Computed values

compound & symmetry & system & method & remark & result \\
\hline
HfTi$_{2}$Nb$_{2}$N$_{5}$ & R3m & uniaxial [11$\bar{2}$0] strain of -2% & PBEsol & - & density of states within about 0.2 eV of the Fermi level 0.368 states/eV per atom; energy relative to the unstrained cell 5.526 meV/atom; uniaxial stress, positive in tension -8.366 GPa \\
ordered Ga$_{0.5}$Al$_{0.5}$N & Cm & - & SevenNet-0 (machine-learned potential) & - & volume 11.2 Å³ per atom \\
Nb3Al5 & Pmmm & - & PET-OMat-S (machine-learned potential) & without LO-TO splitting & highest zone-center phonon frequency 352 cm⁻¹ \\
rutile NbO2 & P42/mnm & at 12 GPa & optB88-vdW & - & density of states within about 0.2 eV of the Fermi level 0.446 states/eV per atom \\